We ran DFT-HSE06 on an In vacancy near the In-terminated InAs(001)/HfO₂ interface (6.7 Å into the InAs from interface 2, the lower cation-terminated (001) face of InAs against HfO2, at a site bonded to 4 As) (remark: one site in one model; this method missed its lab check) and found that its isotropic As-75 hyperfine coupling of the atom with the most spin (charge state -2) is 202.6 MHz. When a Si dangling bond (backed by three C) with As in place of the Si near the interface of nitrided SiO2 on the polar faces of 4H-SiC (Si-face 4H-SiC(0001)/nitrided SiO₂ interface 1, 0.7 Å on the 4H-SiC side) is calculated with DFT-HSE06 (remark: one site in one model; this method missed its lab check), the isotropic As-75 hyperfine coupling of the atom with the most spin (charge state +1) is 897.3 MHz.